Within PBEsol, Ba2SrSeO6 (Fm-3m, cubic) is found to have a formation energy of -2.2 eV per atom.

MgMn2Au2Sn (Imm2, orthorhombic) was studied in N12 (remark: not the ground state; doubtful: it relaxed to a cell whose proportions differ from the given one's by over 8%), where its formation energy equals 0.1 eV per atom.

Within LDA, PtTeBr2 (P21/m, monoclinic) (remark: doubtful: it includes the strain energy of another functional's geometry) is found to have a formation energy of -0.6 eV per atom.

Ba3MgO (Pm-3m, cubic) was studied in BLYP, where its formation energy equals -1.2 eV per atom.

CaInSe2 (P4/mmm, tetragonal) was studied in PET-OMAD-S (machine-learned potential), where its formation energy equals -1.2 eV per atom.

HgPbS2 (P-4m2, tetragonal) was studied in r2SCAN, where its formation energy equals -0.3 eV per atom.

Within vdW-DF3-opt1, CaAgSeI (R-3m, rhombohedral) is found to have a formation energy of -1.3 eV per atom.

Within HSE06, SrIrO6I (P312, trigonal) is found to have a formation energy of -1.1 eV per atom.

Within HSE06, Mo2W5 (R-3m, rhombohedral) (remark: doubtful: it includes the strain energy of another functional's geometry) is found to have a formation energy of 0.0 eV per atom.

CuAgCd2Ga2Se6 (P1) was studied in PET-MAD-S 1.6 (machine-learned potential), where its formation energy equals -0.6 eV per atom.

ZrRhNiCu (Pmmm, orthorhombic) was studied in LDA, where its formation energy equals -0.5 eV per atom.

PbCdBr2I2 (C2/m) was studied in LDA, where its formation energy equals -1.0 eV per atom.

Co4Ni2Al5In (I4/mmm, tetragonal) was studied in BEEF-vdW, where its formation energy equals -0.4 eV per atom.

Within HSE06, Sr2NiP (Amm2, orthorhombic) (remark: doubtful: it includes the strain energy of another functional's geometry) is found to have a formation energy of -0.6 eV per atom.

Within vdW-DF2, Tl3VS4 (I-43m, cubic) is found to have a formation energy of -0.9 eV per atom.

ZrVSn (P4/nmm) was studied in PBEsol, where its formation energy equals -0.3 eV per atom.